Calculated properties

We ran scalar-relativistic r2SCAN on the strontium–barium neutral-atom pair in isolation (lowest electronic state found, the interaction energy over the bare nuclei's repulsion) (remark: not checked against measurements) and found that its screening function (3.75 Å apart) is -1.64e-05. When interstitial Ti in 4H-SiC (space group P6_3mc) (net spin 1 μB at charge +3 and 2 μB at charge +2) is calculated with HISS (remark: such values missed their lab check), the emission width at 0 K (electron capture at charge +3) is 0.43 eV. We ran r2SCAN+rVV10//rev-vdW-DF2 on NO adsorbed on Mo/N-terminated β-Mo2N(001) (remark: the same calculation in rev-vdW-DF2 missed its lab check on binding energies) and found that its harmonic free energy of adsorption at 10 Pa (200 °C) is -2.57 eV, its harmonic free energy of adsorption at 10 Pa (300 °C) is -2.30 eV and its harmonic free energy of adsorption at 10 Pa (400 °C) is -2.04 eV. We ran HSE06 on ZrVP (space group Pnma) (r2SCAN structure, axes b < a < c) and found that its product ρλ of resistivity and mean free path (constant mean free path, along a) is 25.2 ×10⁻¹⁶ Ω m², its product ρλ of resistivity and mean free path (constant mean free path, along b) is 30.0 ×10⁻¹⁶ Ω m², its product ρλ of resistivity and mean free path (constant mean free path, along c) is 24.7 ×10⁻¹⁶ Ω m² and its product ρλ of resistivity and mean free path (constant mean free path, from the conductivity's mean over directions) is 26.4 ×10⁻¹⁶ Ω m². We ran HSE06 on r2SCAN+rVV10 geometries on Ca-doped polar orthorhombic HfO2 (Pca2₁) with Ca on 3.12% of cation sites and charge-compensating vacancies on 1.56% of O sites ((001) film at +1% biaxial strain, one quasi-random Hf31CaO63 cell, uniform polarization reversal with oxygen crossing the cation planes, through Pbcm) (remark: not checked against measurements) and found that its switching barrier is 199.4 meV per formula unit. We ran vdW-DF2 on H2O2 over Ir(111) partly covered by a (2×2) O adlayer of one-quarter monolayer in fcc threefold hollows (coverage 0.98 per nm², intact) (remark: at best metastable, as a reacted form is lower in r2SCAN+rVV10) and found that its shortest bond from adsorbate O to surface Ir is 2.35 Å. When a perovskite BaTiO3 supercell of 8 formula units with 2 Ti replaced by Ta and 1 Ba removed (lowest arrangement found, stress-free, space group Cm, pseudocubic axes a ≤ b ≤ c) is calculated with r2SCAN+rVV10 (remark: this method missed its lab check; the cell is polar, so this may be a frozen ferroelectric's response), the soft-mode frequency along a is 70 cm-1, the soft-mode frequency along b is 70 cm-1, the soft-mode frequency along c is 123 cm-1, the soft-mode share of the ionic permittivity along a is 0.13, the soft-mode share of the ionic permittivity along b is 0.13 and the soft-mode share of the ionic permittivity along c is 0.28. When the gas-phase ion-pair formation e⁻ + BHMe → BMe⁺ + H⁻ + e⁻ is calculated with B2GP-PLYP-D3(BJ)//ωB97X-D3(BJ) (remark: not checked against measurements), the thermochemical threshold energy at 0 K is 11.31 eV. We ran r2SCAN+rVV10 with HSE06 band edges on vanadium on the Ge site in cristobalite-like GeSe2 (space group I-42d) (remark: a further charge may be stable; this method missed its lab check) and found that its highest stable charge is 1 e. When the bond scission of adsorbed RuO(OH) that gives RuO2* and H* on ruthenium (0001) is calculated with harmonic transition-state theory on rev-vdW-DF2 (remark: this method missed its lab check on barriers), the log10 of the forward rate constant in s⁻¹ (200 °C) is 4.5, the log10 of the forward rate constant in s⁻¹ (300 °C) is 6.1, the log10 of the forward rate constant in s⁻¹ (400 °C) is 7.1 and the log10 of the backward rate constant in s⁻¹ (300 °C, per site at unit coverages) is 5.2. We ran r2SCAN+rVV10 on non-polar orthorhombic (Pbcn) Hf0.5Zr0.5O2 with Sc on 6.25% of the cation sites and Ta on 6.25% of the cation sites (stress-free, one quasi-random Hf14Zr14Sc2Ta2O64 cell) (remark: not checked against measurements) and found that its energy relative to the polar Pca21 phase is 72.8 meV per formula unit. When wurtzite Al0.75Sc0.25N doped with 16.7% La on the cation sites ((0001) film at +1% biaxial strain, one quasi-random Al28Sc12La8N48 cell) is calculated with PBEsol (remark: not checked against measurements), the longitudinal sound speed along c at open circuit is 7.23 km/s.